Simulation summary

| crystal | case | method | remark | oxygen-17 quadrupolar coupling C_Q [MHz] |
|---|---|---|---|---|
| melt-quenched amorphous InGaZnO4 (quench rate 270 K/ps) | O atom (bonded to 1 Ga and 2 Zn; 3.28 Å from the defect) at an O vacancy holding one H (charge -1; as H on metal; the missing O was bonded to 1 In and 3 Zn; nearest metals In at 1.6 Å, In at 1.8 Å, Zn at 2.0 Å, Zn at 3.6 Å and In at 3.9 Å) | HSE06 on r²SCAN geometries | such values missed their lab check; a learned potential made the glass; metals trap two of the electrons, and in HSE06 such forms are almost never as stable as charge +1; includes a lasting rearrangement of the glass | 4.49 |